First-principles data

Calculations on the (100) face of GaNb6Pt [No. 139] (film 4.8 angstroms in thickness) with DFT-r2SCAN yield a surface energy of 2.1 J m⁻². Calculations on the (10-10) face of CoGeTi [No. 186] (film 10.3 angstroms in thickness) with PET-OMat-S (machine-learned potential) yield a surface energy of 2.1 J m⁻². With DFT (LDA), we obtain for the (001) face of CeRu4Sn6 [No. 121] (film 14.6 angstroms in thickness) (remark: doubtful: it includes the strain energy of another functional's geometry) a surface energy of 1.7 J m⁻². With DFT (LDA), we obtain for the (110) face of As4Sc5Se [No. 87] (film 12.1 angstroms in thickness) (remark: doubtful: it includes the strain energy of another functional's geometry) a surface energy of 1.4 J m⁻². With DFT-HSE06, we obtain for the (110) surface of RhZn [Pm-3m] (14.7 Å film) (remark: doubtful: it includes the strain energy of another functional's geometry) a surface energy of 1.8 J m⁻². With DFT-r2SCAN, we obtain for the (010) surface of Mg5Rh6Te [Cmmm] (13.1 Å film) a surface energy of 1.8 J m⁻². With EAM (force field), we obtain for the (10-11) face of Cu2Ni [No. 164] (film 10.2 angstroms in thickness) a surface energy of 2.3 J m⁻². With DFT-HSE06, we obtain for the (110) face of CSiV3 [No. 63] (film 8.6 angstroms in thickness) (remark: doubtful: it includes the strain energy of another functional's geometry) a surface energy of 3.1 J m⁻². With r²SCAN+SOC, we obtain for the (100) face of NPtScTi2 [No. 140] (film 11.4 angstroms in thickness) (remark: doubtful: it includes the strain energy of another functional's geometry) a surface energy of 2.1 J m⁻². Calculations on the (10-10) surface of Ca2PdAl3 [P63/mmc] (14.5 Å film) with DFT-PBEsol yield a surface energy of 0.9 J m⁻². Calculations on the (010) face of ScSnZn [No. 62] (film 4.3 angstroms in thickness) with DFT-r2SCAN yield a surface energy of 1.1 J m⁻². Calculations on the (110) surface of Cu2O3 [Fdd2] (11.2 Å film) with CHGNet 0.3.0 (machine-learned potential) yield a surface energy of 0.8 J m⁻². Calculations on the (100) face of GeTa2 [No. 62] (film 13.6 angstroms in thickness) with PET-OMAD-S (machine-learned potential) yield a surface energy of 3.0 J m⁻². With PET-OMat-S (machine-learned potential), we obtain for the (001) face of B27 BFe (film 7.9 angstroms in thickness) a surface energy of 2.8 J m⁻². Calculations on the (11-20) face of Au4LaMg2Zn [No. 166] (film 6.8 angstroms in thickness) with DFT-HSE06 (remark: doubtful: it includes the strain energy of another functional's geometry) yield a surface energy of 0.9 J m⁻². Calculations on the (100) surface of BaSr3Sb2O [I4mm] (9.9 Å film) with SevenNet-l3i5 (machine-learned potential) yield a surface energy of 0.5 J m⁻². With DFT-r2SCAN, we obtain for the (11-20) surface of Mn4ZnGaC2 [P-6m2] (4.3 Å film) (remark: doubtful) a surface energy of 2.0 J m⁻². With HSE12s, we obtain for the (10-10) surface of ZrCoC [P-62m] (20.6 Å film) (remark: doubtful: it includes the strain energy of another functional's geometry) a surface energy of 2.2 J m⁻². Calculations on the (100) face of B2LaNRh2 [No. 139] (film 9.7 angstroms in thickness) with MS0 (remark: doubtful: it includes the strain energy of another functional's geometry) yield a surface energy of 2.0 J m⁻². With DFT-HSE06, we obtain for the (100) surface of Cd2SeTe [P4/nmm] (6.2 Å film) (remark: doubtful: it includes the strain energy of another functional's geometry) a surface energy of 0.5 J m⁻². Calculations on the (10-10) surface of Mg3Ir2RhIn3 [P-62m] (19.9 Å film) with SCAN+rVV10 (remark: doubtful: it includes the strain energy of another functional's geometry) yield a surface energy of 1.6 J m⁻². With DFT-r2SCAN, we obtain for the (100) face of Cu3InSe4 [No. 121] (film 8.4 angstroms in thickness) a surface energy of 0.8 J m⁻². With DFT-r2SCAN, we obtain for the (100) face of AlCsH2 [No. 63] (film 5.9 angstroms in thickness) a surface energy of 0.3 J m⁻². With PET-OMat-S (machine-learned potential), we obtain for the (010) face of IrPdTe3 [No. 36] (film 10.4 angstroms in thickness) a surface energy of 0.5 J m⁻². Calculations on the (110) face of AgHf3Mn2 [No. 123] (film 4.4 angstroms in thickness) with PBEsol+SOC yield a surface energy of 2.0 J m⁻². Calculations on the (110) face of Cl2HgO2Pb2 [No. 12] (film 7.3 angstroms in thickness) with DFT-PBEsol yield a surface energy of 0.3 J m⁻². Calculations on the (100) face of BiCuS2 [No. 43] (film 5.7 angstroms in thickness) with DFT (LDA) (remark: doubtful: it includes the strain energy of another functional's geometry) yield a surface energy of 0.6 J m⁻². Calculations on the (100) face of Ag4Au5 [No. 139] (film 17.3 angstroms in thickness) with DFT-HSE06 (remark: doubtful: it includes the strain energy of another functional's geometry) yield a surface energy of 1.0 J m⁻². With DFT-HSE06, we obtain for the (010) face of Ir2Mo [No. 63] (film 14.3 angstroms in thickness) (remark: doubtful: it includes the strain energy of another functional's geometry) a surface energy of 3.7 J m⁻². With PET-OMat-S (machine-learned potential), we obtain for the (100) face of Ni4Pd [No. 12] (film 7.2 angstroms in thickness) a surface energy of 2.0 J m⁻². Calculations on the (010) face of Hf2MoSi2Ta [No. 26] (film 16.5 angstroms in thickness) with HISS (remark: doubtful: it includes the strain energy of another functional's geometry) yield a surface energy of 2.9 J m⁻². Calculations on the (110) face of GaYb [No. 221] (film 5.0 angstroms in thickness) with DFT-r2SCAN (remark: doubtful: two programs disagree under PBEsol) yield a surface energy of 0.9 J m⁻².